Compound & Space group & Case & Theory & Remark & Result \\
\hline
β-InSe & - & shear strain of +1.12% between the [11$\bar{2}$0] and [1$\bar{1}$00] directions & rev-vdW-DF2 & - & strain energy E$_{s}$ 0.244 meV atom⁻¹; stress in shear 0.233 GPa \\
F6 Na1 Rh1 Sr1 & P312, No. 149 & ε$_{biax}$ = +2.4% in the (0001) plane, all other strains zero & PBEsol & - & strain energy E$_{s}$ 6.524 meV atom⁻¹; mean in-plane normal stress in the tension-positive convention 2.802 GPa \\
Co5 Ir1 & P4/mmm, No. 123 & -1.5% equibiaxial strain in (001) & MACE-MPA-0 (machine-learned potential) & - & strain energy E$_{s}$ 4.885 meV atom⁻¹; mean in-plane normal stress in the tension-positive convention -4.722 GPa \\
In1 Sb2 Sn1 & P4/mmm, No. 123 & -3% equibiaxial strain in (001) & r2SCAN-L & doubtful & strain energy E$_{s}$ 26.93 meV atom⁻¹ \\
VPdAu & Pmmm & +1% uniaxial strain along [001] & PET-OMat-S (machine-learned potential) & - & strain energy E$_{s}$ 0.804 meV atom⁻¹; axial stress under uniaxial loading (tensile positive) 1.643 GPa \\
Ge1 Ru2 Si1 & P2$_{1}$, No. 4 & +2.4% equibiaxial strain in (010) & PBEsol & - & strain energy E$_{s}$ 12.71 meV atom⁻¹; mean in-plane normal stress in the tension-positive convention 6.152 GPa \\
Ge2BiSc3Te8 & Pm & +1.5% uniaxial strain along [010] & r2SCAN+rVV10 & - & strain energy E$_{s}$ 1.176 meV atom⁻¹; axial stress under uniaxial loading (tensile positive) 0.877 GPa \\
C2 Se1 Sn1 Ta4 & P$\bar{6}$m2, No. 187 & +3% strain applied along the [1$\bar{1}$00] axis & PET-MAD-S 1.6 (machine-learned potential) & - & strain energy E$_{s}$ 6.821 meV atom⁻¹; axial stress under uniaxial loading (tensile positive) 4.850 GPa \\
Cu4InGaAl2S8 & Amm2 & -2% uniaxial strain along [100] & SevenNet-l3i5 (machine-learned potential) & - & strain energy E$_{s}$ 2.108 meV atom⁻¹; axial stress under uniaxial loading (tensile positive) -1.716 GPa \\
Al3 La1 Mg4 & P4/mmm, No. 123 & -2% equibiaxial strain in (100) & PET-MAD-S 1.6 (machine-learned potential) & - & strain energy E$_{s}$ 5.255 meV atom⁻¹; mean in-plane normal stress in the tension-positive convention -1.879 GPa \\
Nb5B6 & Cmmm & -1.6% biaxial strain in the (100) plane & PET-OMAD-S (machine-learned potential) & - & strain energy E$_{s}$ 9.060 meV atom⁻¹; mean in-plane normal stress in the tension-positive convention -8.943 GPa \\
C & R-3m & +1% uniaxial strain along [0001] & rVV10 & - & strain energy E$_{s}$ 0.116 meV atom⁻¹; axial stress under uniaxial loading (tensile positive) 0.399 GPa \\